{"formula": "gaseous Ga(CH2Ph)Cl2", "xc": "PBE0-D3(BJ)", "Ga-L bond length (L bound through C) [Å]": 1.951, "Ga-L bond length (L bound through Cl) [Å]": 2.131, "partial charge on the central Ga from IAO population analysis [e]": 0.85, "net Bader charge on the Ga center [e]": 1.48}
{"formula": "gaseous GaMe2(hmds)", "case": "hmds: bis(trimethylsilyl)amido", "xc": "PBE0-D3(BJ)", "Ga-L bond length (L bound through C) [Å]": 1.957, "Ga-L bond length (L bound through N) [Å]": 1.864, "partial charge on the central Ga from IAO population analysis [e]": 0.95, "net Bader charge on the Ga center [e]": 1.44}
{"formula": "gaseous [Ga(vinyl)Cl2]2", "xc": "PBE0-D3(BJ)", "Ga-L bond length (L bound through C) [Å]": 1.919, "shortest Ga-Cl bond length (center to ligand) [Å]": 2.134, "max. Ga-Cl bond length (central atom to ligand) [Å]": 2.340, "partial charge on the central Ga from IAO population analysis [e]": 0.76, "net Bader charge on the Ga center [e]": 1.53, "distance between the two central atoms [Å]": 3.317}
{"formula": "gaseous Ga(vinyl)⁺", "case": "doublet, cation of: vinylgallium", "xc": "ωB97X-D3(BJ)", "center-to-ligand Ga-C separation [Å]": 2.029}
{"formula": "gas-phase proton-transfer reaction Ga(CH3)3 + HCOOH → Ga(HCOO)(CH3)2 + CH4", "xc": "ωB97X-D3(BJ)", "r(Ga–C) of the reacting bond in the first reactant [Å]": 1.97, "first-reactant Mayer bond order for the Ga–C bond that undergoes reaction": 1.03, "Hirshfeld charge q_Ga in reactant 1 [e]": 0.52, "H–O bond length (reacting bond, second reactant) [Å]": 0.97, "second-reactant Mayer bond order for the H–O bond that undergoes reaction": 0.95}
{"formula": "gaseous GaMe", "xc": "PBE0-D3(BJ)", "Ga-L bond length (L bound through C) [Å]": 2.027, "partial charge on the central Ga from IAO population analysis [e]": 0.37, "net Bader charge on the Ga center [e]": 0.52}
{"formula": "gaseous GaMe(OAc)", "case": "name: (acetato)(methyl)gallium", "xc": "ωB97X-D3(BJ)", "center-to-ligand Ga-C separation [Å]": 1.989, "center-to-ligand Ga-O separation [Å]": 2.052, "carbon–gallium–oxygen angle [deg]": 109, "θ_O-Ga-O [deg]": 64}
{"formula": "intermediate in the gas-phase ligand metathesis Ga(CH3)3 + BH3 → GaH(CH3)2 + BH2CH3", "case": "singlet, both breaking and forming bonds present", "xc": "ωB97X-D3(BJ)", "scissile Ga–C bond distance [Å]": 2.28, "Ga-C Mayer bond order (bond broken by the reaction)": 0.32, "scissile B–H bond distance [Å]": 1.31, "B-H Mayer bond order (bond broken by the reaction)": 0.47, "Ga–H distance (bond formed in the reaction) [Å]": 1.73, "Mayer bond order (MBO) of the Ga–H bond created during the reaction": 0.46}
{"formula": "gaseous GaMe(OiPr)", "case": "name: isopropoxo(methyl)gallium", "xc": "ωB97X-D3(BJ)", "center-to-ligand Ga-C separation [Å]": 1.994, "Ga–O separation [Å]": 1.804, "carbon–gallium–oxygen angle [deg]": 112}
{"formula": "gaseous GaMe2(NC4H8)", "case": "name: dimethyl(pyrrolidino)gallium", "xc": "ωB97X-D3(BJ)", "center-to-ligand Ga-C separation [Å]": 1.965, "Ga–N separation [Å]": 1.825, "θ_C-Ga-C [deg]": 128, "carbon–gallium–nitrogen angle [deg]": 116}
{"formula": "gaseous GaMe2(NMe3)", "case": "name: dimethyl(trimethylamine)gallium", "xc": "ωB97X-D3(BJ)", "center-to-ligand Ga-C separation [Å]": 2.007, "Ga–N separation [Å]": 2.200, "θ_C-Ga-C [deg]": 116, "carbon–gallium–nitrogen angle [deg]": 100}
{"formula": "gaseous GaMe(NHtBu)⁻", "case": "singlet, anion of: (tert-butylamido)(methyl)gallium", "xc": "ωB97X-D3(BJ)", "center-to-ligand Ga-C separation [Å]": 2.093, "Ga–N separation [Å]": 1.951, "carbon–gallium–nitrogen angle [deg]": 93}
{"formula": "gaseous Ga(CF3)2⁻", "case": "singlet, anion of: bis(trifluoromethyl)gallium", "xc": "ωB97X-D3(BJ)", "center-to-ligand Ga-C separation [Å]": 2.173, "θ_C-Ga-C [deg]": 91}
{"formula": "gaseous GaMe2(AsH3)⁺", "case": "singlet, cation of: (arsine)dimethylgallium", "xc": "ωB97X-D3(BJ)", "center-to-ligand Ga-C separation [Å]": 1.929, "Ga–As separation [Å]": 2.588, "smallest As–Ga–C bond angle [deg]": 105, "θ_max(As–Ga–C) [deg]": 106, "θ_C-Ga-C [deg]": 148}
{"formula": "gaseous Ga(iPr)", "case": "name: isopropylgallium", "xc": "ωB97X-D3(BJ)", "center-to-ligand Ga-C separation [Å]": 2.039}
{"formula": "gaseous GaMe3(SMe2)", "xc": "PBE0-D3(BJ)", "Ga-L bond length (L bound through C) [Å]": 1.978, "Ga-L bond length (L bound through S) [Å]": 2.568, "partial charge on the central Ga from IAO population analysis [e]": 0.75, "net Bader charge on the Ga center [e]": 1.31}
{"formula": "gaseous GaMe(NMe2)2", "case": "name: bis(dimethylamido)(methyl)gallium", "xc": "ωB97X-D3(BJ)", "center-to-ligand Ga-C separation [Å]": 1.960, "center-to-ligand Ga-N separation [Å]": 1.830, "smallest C–Ga–N bond angle [deg]": 119, "θ_max(C–Ga–N) [deg]": 122, "θ_N-Ga-N [deg]": 119}
{"formula": "metathesis reaction Ga(C2H5)3 + SiH2Cl2 → Ga(C2H5)2Cl + SiH2ClCH2CH3 in the gas phase", "xc": "ωB97X-D3(BJ)", "r(Ga–C) of the reacting bond in the first reactant [Å]": 1.98, "first-reactant Mayer bond order for the Ga–C bond that undergoes reaction": 1.01, "Hirshfeld charge q_Ga in reactant 1 [e]": 0.50, "Si–Cl bond length (reacting bond, second reactant) [Å]": 2.04, "second-reactant Mayer bond order for the Si–Cl bond that undergoes reaction": 1.18, "silicon partial charge in reactant 2 (Hirshfeld scheme) [e]": 0.35}
{"formula": "gaseous Ga(CF3)3", "xc": "PBE0-D3(BJ)", "Ga-L bond length (L bound through C) [Å]": 2.017, "partial charge on the central Ga from IAO population analysis [e]": 0.75, "net Bader charge on the Ga center [e]": 1.36}
{"formula": "gaseous GaEtCl2⁺", "case": "doublet, cation of: dichloro(ethyl)gallium", "xc": "ωB97X-D3(BJ)", "center-to-ligand Ga-C separation [Å]": 2.225, "center-to-ligand Ga-Cl separation [Å]": 2.062, "carbon–gallium–chlorine angle [deg]": 108, "θ_Cl-Ga-Cl [deg]": 144}
{"formula": "gaseous GaMe(SiMe3)⁻", "case": "singlet, anion of: methyl(trimethylsilyl)gallium", "xc": "ωB97X-D3(BJ)", "center-to-ligand Ga-C separation [Å]": 2.093, "Ga–Si separation [Å]": 2.533, "carbon–gallium–silicon angle [deg]": 91}
{"formula": "gaseous GaMe(NMe2)2⁺", "case": "doublet, cation of: bis(dimethylamido)(methyl)gallium", "xc": "ωB97X-D3(BJ)", "center-to-ligand Ga-C separation [Å]": 1.928, "shortest central atom–ligand distance d(Ga–N) [Å]": 1.782, "maximum Ga–N distance (central atom to ligand) [Å]": 2.013, "smallest C–Ga–N bond angle [deg]": 112, "θ_max(C–Ga–N) [deg]": 140, "θ_N-Ga-N [deg]": 108}
{"formula": "gas-phase proton-transfer reaction Ga(C2H5)3 + HCOOH → Ga(C2H5)2(HCOO) + C2H6", "xc": "ωB97X-D3(BJ)", "r(Ga–C) of the reacting bond in the first reactant [Å]": 1.98, "first-reactant Mayer bond order for the Ga–C bond that undergoes reaction": 1.01, "Hirshfeld charge q_Ga in reactant 1 [e]": 0.50, "H–O bond length (reacting bond, second reactant) [Å]": 0.97, "second-reactant Mayer bond order for the H–O bond that undergoes reaction": 0.95}
{"formula": "gaseous GaMe2(NH3)", "case": "name: amminedimethylgallium", "xc": "ωB97X-D3(BJ)", "center-to-ligand Ga-C separation [Å]": 2.005, "Ga–N separation [Å]": 2.219, "θ_C-Ga-C [deg]": 117, "carbon–gallium–nitrogen angle [deg]": 97}